First-principles data

Compound, Symmetry, System, Method, μ_h from full matrix elements [cm² V⁻¹ s⁻¹]
CsAu₃S₂, "P-3m1, trigonal", carriers: holes, "full matrix elements in PBEsol, on HSE06's bands", 43
cubic perovskite RbMgH₃, -, carriers: holes, "full matrix elements in PBEsol, on HSE06's bands", 260
ZnTe, "F-43m, cubic", carriers: holes, "full matrix elements in PBEsol, on HSE06's bands", 150
sphalerite (ZnS), -, carriers: holes, "full matrix elements in PBEsol, on HSE06's bands", 48
half-Heusler NaMgP, F-43m, carriers: holes, "full matrix elements in PBEsol, on HSE06's bands", 16
antiperovskite Na₃HTe, -, carriers: holes, "full matrix elements in PBEsol, on HSE06's bands", 7
BeO, F-43m, carriers: holes, "full matrix elements in PBEsol, on HSE06's bands", 75
CaZn₂AsP, "P3m1, trigonal", carriers: holes, "full matrix elements in PBEsol, on HSE06's bands", 260
perovskite KMgH₃, -, -, "full matrix elements in PBEsol, on HSE06's bands", 200